DFT results

Formula; Space group; Functional; Remark; Result
Ti2Pt3Al; Cmmm; DFT (r2SCAN); metallic, and in good metals electrons carry most of the heat; "K/G 3.26; vl 4.63 km s⁻¹; transverse speed of sound 2.16 km s⁻¹; Debye sound velocity vD 2.43 km s⁻¹; θD 293 K; minimum phonon thermal conductivity 0.82 W m⁻¹ K⁻¹"
Cs2Ba2(CO3)3; I213; DFT (r2SCAN); -; "mean Bader charge on cesium atoms 0.89 e; mean Bader charge on barium atoms 1.68 e; mean Bader charge on carbon atoms 2.31 e; mean Bader charge on oxygen atoms -1.34 e"
monoclinic BaY₂F₈; C2/m; hybrid DFT (HSE06); -; calculated VBM–CBM gap 9.50 eV
K3TeO3F3; R3; DFT (r2SCAN); -; average electron effective mass 0.81 m_0
tetragonal La₅PTe₄; I4/mmm; r²SCAN+rVV10; -; "modulus of elasticity in shear 30.3 GPa; Young's modulus 78.3 GPa; ν 0.29; mass density 6.32 g cm⁻³; bulk modulus (K) 62.3 GPa; universal anisotropy factor AU 2.4"
triclinic Hg₆As₂ICl₂; P1̄; r²SCAN+rVV10; -; ΔHf -0.25 eV per atom
tetragonal Y₂Ni₃PtP₄; P4̄m2; DFT (r2SCAN); -; incompressibility 156 GPa
hexagonal Nb₄GeC₂S; P6̄m2; DFT (r2SCAN); -; "volume-normalized absorption cross section of a small nanosphere in water (400–700 nm) 17 μm²/μm³; volume-normalized absorption cross section of a small nanosphere in water (700–1350 nm) 3.7 μm²/μm³"
rhombohedral CaLa₂Pt₉; R3̄m; DFT (r2SCAN); -; ΔHf -0.92 eV per atom
orthorhombic CaPtGe₂; Cmcm; DFT (r2SCAN); -; "unscreened Drude plasma frequency ħω_p 4.92 eV; lowest unscreened intraband plasma energy over electric-field directions 3.25 eV; lowest plasmon energy 14.16 eV; solar absorptance αs (opaque) 43 %; T_vis of a 10 nm film 40 %; width of the hyperbolic frequency range 0.00 eV"
monoclinic Rb₆OI₂Cl₂; C2/m; r²SCAN+rVV10; -; "absolute value of the nuclear quadrupole coupling constant of iodine 73.4 MHz; highest ν_NQR(I) 21.7 MHz; main component Vzz of the EFG tensor at Cl 0.64 ×10²¹ V/m²; ηQ(Cl) 0.89; absolute value of the nuclear quadrupole coupling constant of chlorine 1.27 MHz; highest ν_NQR(Cl) 0.716 MHz"
tetragonal Sc₄TiN₅; I4/mmm; DFT (r2SCAN); -; "real dielectric function ε1(633 nm) 6.4; imaginary part of the dielectric constant at a wavelength of 633 nm 1.8"
cubic BaSrZrSnO₆; F4̄3m; hybrid DFT (HSE06); -; calculated VBM–CBM gap 6.02 eV
Mn3Ni20P6; Fm-3m; DFT (r2SCAN); -; "plasma energy 1.51 eV; rms Fermi velocity ⟨v_F²⟩^(1/2) 2.21 ×10⁵ m/s; product of electrical resistivity ρ and carrier mean free path λ 51.2 ×10⁻¹⁶ Ω m²; spin polarization P of the electric current 38 %"
Sc2NbRh5B2; P4/mbm; DFT (r2SCAN); -; "nearest-neighbour bond length d(Rh–B) 2.24 Å; nearest-neighbour bond length d(Nb–Rh) 2.66 Å; nearest-neighbour bond length d(Sc–B) 2.69 Å"
hexagonal Mn₂Ge; P6₃/mmc; DFT (r2SCAN); -; "3d orbital population per Mn atom (occupied states) 5.7; mean energy of the filled manganese 3d states measured from the Fermi level -2.98 eV; 4s orbital population per Ge atom (occupied states) 1.5; mean energy of the filled germanium 4s states measured from the Fermi level -9.65 eV; 4p orbital population per Ge atom (occupied states) 3.5; mean energy of the filled germanium 4p states measured from the Fermi level -3.98 eV"
orthorhombic Mg₂Ag₈Zn; Imm2; DFT (r2SCAN); -; density of states at the Fermi energy 0.31 per eV per atom
monoclinic U₂Mo₃Si₄; P2₁/c; DFT (r2SCAN); -; electronic density of states N(EF) with SO coupling 0.62 per eV per atom
monoclinic Ag₃MoI₂Br₆; C2/m; r²SCAN+U+rVV10; -; net magnetization 0.12 μB per atom
monoclinic C₁₀H₉BrRu; P2₁/m; r²SCAN+rVV10 shifted to the HSE06 gap; -; "lowest photon energy with direct absorption coefficient α_dir ≥ 1 μm⁻¹ 5.14 eV; calculated absorption edge offset above Eg 0.02 eV; lowest photon energy with direct absorption coefficient α_dir ≥ 10 μm⁻¹ 5.35 eV; direct absorption coefficient at 589 nm 0.00 per μm; theoretical maximum power conversion efficiency of a 0.5 μm thick solar cell from direct absorption 0.0 %"
HfZn2Ga; P4/mmm; DFT (r2SCAN); -; incompressibility 118 GPa
cubic Ta₆MnIn; Pm3̄; DFT (r2SCAN); -; "plasma energy 3.20 eV; rms Fermi velocity ⟨v_F²⟩^(1/2) 3.41 ×10⁵ m/s; product of electrical resistivity ρ and carrier mean free path λ 18.0 ×10⁻¹⁶ Ω m²; spin polarization P of the electric current 51 %"
manganostibite (Mn₇SbO₈(AsO₄)); -; r²SCAN+U; -; "electron density-of-states effective mass 0.28 m_0; effective density of states in the conduction band at room temperature 3.6e+18 per cm³; spacing of the two lowest conduction bands in the spin channel of the CBM 1.63 eV; energy of the opposite-spin conduction band minimum above the CBM 0.04 eV; valence-band hole effective mass 11 m_0; density of states effective mass of holes 7.4 m_0"
rhombohedral YbNb(BO₃)₂; R3̄; DFT (r2SCAN); -; density of states at the Fermi energy 0.52 per eV per atom
triclinic C₁₂H₈Br₂CoN₄; P1̄; hybrid DFT (HSE06); -; calculated minimum vertical gap between the valence and conduction bands 3.22 eV
tetragonal Sr₅Cu₂O₈; I4/mmm; DFT (r2SCAN); -; "main component Vzz of the EFG tensor at Cu -9.67 ×10²¹ V/m²; ηQ(Cu) 0.00; absolute value of the nuclear quadrupole coupling constant of copper 51.5 MHz; highest ν_NQR(Cu) 25.7 MHz; main component Vzz of the EFG tensor at O 12.7 ×10²¹ V/m²; ηQ(O) 0.26"
α-ThCl₄; -; r²SCAN+rVV10; -; elastic constant C16 5.6 GPa
Ti3Ru4Si; R-3m; DFT (r2SCAN); -; "N_3d(EF) of Ti in states/(eV·Ti atom) 0.058; N_4d(EF) of Ru in states/(eV·Ru atom) 0.017; N_3p(EF) of Si in states/(eV·Si atom) 0.075"
BaGa4Te7; Pmn21; r²SCAN+rVV10; -; incompressibility 24 GPa
rhombohedral Li₄AgNp₃Se₈; R3̄m; DFT (r2SCAN); -; "magnitude of the Np spin magnetic moment with spin-orbit coupling 3.19 μ_B; net spin moment with SOC 9.63 μB per formula unit"
rhombohedral Pd₁₂Pt₆Sn; R3̄; DFT (r2SCAN); -; "mean Bader charge on palladium atoms 0.00 e; mean Bader charge on platinum atoms -0.16 e; mean Bader charge on tin atoms 0.96 e"
tetragonal Li₆FeBr₈; I4/mmm; r²SCAN+U; -; maximum sphere-projected spin moment 3.65 μ_B